1. RhCu8 (I4/mmm): PBEsol near-Fermi-level density of states (DOS, window half-width ≈ 0.4 eV) 0.485 states/eV per atom